We ran HSE on chromium replacing hafnium in monoclinic HfO<sub>2</sub> (P2<sub>1</sub>/c) and found that its nearest-neighbour Cr–O distance, charge state -1 is 1.91 Å, its displacement of Cr from the lattice site in charge state -1 is 0.26 Å, its nearest-neighbour Cr–O distance, charge state -2 is 1.96 Å and its displacement of Cr from the lattice site in charge state -2 is 0.52 Å.
We ran r²SCAN on chromium replacing lithium in ferroelectric LiNbO<sub>3</sub> (R3c) and found that its nearest-neighbour Cr–O distance, charge state +2 is 1.98 Å and its displacement of Cr from the lattice site in charge state +2 is 0.18 Å.